Computed values

Task: estimate the rev-vdW-DF2 result for the reaction SiH3Cl* → SiH3* + Cl* on Si-terminated MnP-type RhSi(011) (axes b < a < c) precovered with 4.4 PF3 per nm² (A = 1.58 nm²).
Answer: Si-Cl bond length in the transition state (breaking bond) 2.46 angstrom, absolute value of the transition-state imaginary frequency, frozen slab 168 cm⁻¹, q_Bader(ads) at the TS -0.17 e and ZPE(TS) − ZPE(reactant state) -0.01 eV

Task: estimate the rev-vdW-DF2 result for the decomposition of adsorbed SiH₃Cl to adsorbed SiH₃ and adsorbed Cl on silicon-terminated HfSi(210) (indexed with b < c < a) (remark: it probably has a faster way to split).
Answer: Si-Cl bond length in the transition state (breaking bond) 2.56 angstrom, absolute value of the transition-state imaginary frequency, frozen slab 113 cm⁻¹, q_Bader(ads) at the TS -0.89 e and ZPE(TS) − ZPE(reactant state) -0.02 eV

Task: estimate the rev-vdW-DF2 result for the elementary step SiH₃Cl* → SiH₃* + Cl* on the Si-precovered (7.6 per nm²) Si-terminated IrSi(011) surface, axes b < a < c (A = 1.57 nm²).
Answer: Si-Cl bond length in the transition state (breaking bond) 2.29 angstrom, absolute value of the transition-state imaginary frequency, frozen slab 215 cm⁻¹, q_Bader(ads) at the TS -0.20 e and ZPE(TS) − ZPE(reactant state) -0.03 eV

Task: estimate the rev-vdW-DF2 result for SiCl₃OCH₃* → SiCl₂OCH₃* + Cl* on Si-terminated ZrSi₂(021) (c < a < b) (remark: the saddle is mainly another motion than the bond's breaking).
Answer: Si-Cl bond length in the transition state (breaking bond) 2.11 angstrom, absolute value of the transition-state imaginary frequency, frozen slab 61 cm⁻¹, q_Bader(ads) at the TS -0.24 e and ZPE(TS) − ZPE(reactant state) -0.01 eV